{"formula": "BeAl2SiP4", "sg": "No. 82", "xc": "r2SCAN meta-GGA", "mass density [g/cm^3]": 2.41, "energy above the convex hull of competing phases [meV atom⁻¹]": 18, "atomisation energy per atom [eV atom⁻¹]": 4.24}
{"formula": "Rb12WO6", "sg": "R-3", "xc": "r2SCAN meta-GGA", "mass density [g/cm^3]": 2.59, "energy above the convex hull of competing phases [meV atom⁻¹]": 59, "atomisation energy per atom [eV atom⁻¹]": 3.00, "electronic DOS g(E_F) [per eV per atom]": 0.35}
{"formula": "CaGe4Se5", "sg": "No. 1", "xc": "r²SCAN+rVV10", "mass density [g/cm^3]": 5.05, "energy above the convex hull of competing phases [meV atom⁻¹]": 76, "atomisation energy per atom [eV atom⁻¹]": 3.78}
{"formula": "LiGaP2S6", "sg": "No. 146", "xc": "r2SCAN meta-GGA", "mass density [g/cm^3]": 2.64, "energy above the convex hull of competing phases [meV atom⁻¹]": 5, "atomisation energy per atom [eV atom⁻¹]": 3.52}
{"formula": "CuAlSeS", "sg": "No. 24", "xc": "r2SCAN meta-GGA", "mass density [g/cm^3]": 4.20, "energy above the convex hull of competing phases [meV atom⁻¹]": 9, "atomisation energy per atom [eV atom⁻¹]": 4.10}
{"formula": "Ti5VC4", "sg": "C2/m", "xc": "r2SCAN meta-GGA", "mass density [g/cm^3]": 4.80, "energy above the convex hull of competing phases [meV atom⁻¹]": 108, "atomisation energy per atom [eV atom⁻¹]": 6.61, "electronic DOS g(E_F) [per eV per atom]": 0.66}
{"formula": "WC-type TaAs", "xc": "r2SCAN meta-GGA", "mass density [g/cm^3]": 12.23, "energy above the convex hull of competing phases [meV atom⁻¹]": -54, "electronic DOS g(E_F) [per eV per atom]": 0.14}
{"formula": "Tl3GeTe3", "sg": "No. 148", "xc": "r²SCAN+rVV10", "mass density [g/cm^3]": 7.61, "energy above the convex hull of competing phases [meV atom⁻¹]": 22, "atomisation energy per atom [eV atom⁻¹]": 2.91, "experiment": "Tl3GeTe3 (triclinic, P-1): density 7.68 g/cm³ (X-ray density)"}
{"formula": "Ga2GeTe", "sg": "No. 122", "xc": "r2SCAN meta-GGA", "mass density [g/cm^3]": 5.32, "energy above the convex hull of competing phases [meV atom⁻¹]": -19, "atomisation energy per atom [eV atom⁻¹]": 3.20}
{"formula": "Ti3V2O11", "sg": "No. 15", "xc": "r²SCAN+U", "mass density [g/cm^3]": 4.21, "energy above the convex hull of competing phases [meV atom⁻¹]": 37}
{"formula": "Bi2Ti2O7", "sg": "P41212", "xc": "r²SCAN+U", "mass density [g/cm^3]": 7.34}
{"formula": "La6Al14Sn18Ge2Sb19", "sg": "No. 164", "xc": "r2SCAN meta-GGA", "mass density [g/cm^3]": 5.12, "energy above the convex hull of competing phases [meV atom⁻¹]": 38, "atomisation energy per atom [eV atom⁻¹]": 3.59, "electronic DOS g(E_F) [per eV per atom]": 0.10}
{"formula": "Cs2GaAlSe4", "sg": "No. 5", "xc": "r2SCAN meta-GGA", "mass density [g/cm^3]": 4.04, "energy above the convex hull of competing phases [meV atom⁻¹]": 8, "atomisation energy per atom [eV atom⁻¹]": 3.52}
{"formula": "YTc3Si2", "sg": "No. 38", "case": "spin-restricted", "xc": "r²SCAN+rVV10", "mass density [g/cm^3]": 7.47, "atomisation energy per atom [eV atom⁻¹]": 6.14, "electronic DOS g(E_F) [per eV per atom]": 0.697}
{"formula": "Ge2SbTe2", "sg": "No. 160", "xc": "r²SCAN+rVV10", "mass density [g/cm^3]": 6.15, "energy above the convex hull of competing phases [meV atom⁻¹]": 49, "atomisation energy per atom [eV atom⁻¹]": 3.20}
{"formula": "LiVFeGe", "sg": "No. 216", "xc": "r2SCAN meta-GGA", "mass density [g/cm^3]": 6.43, "energy above the convex hull of competing phases [meV atom⁻¹]": 106, "atomisation energy per atom [eV atom⁻¹]": 3.90, "electronic DOS g(E_F) [per eV per atom]": 0.13}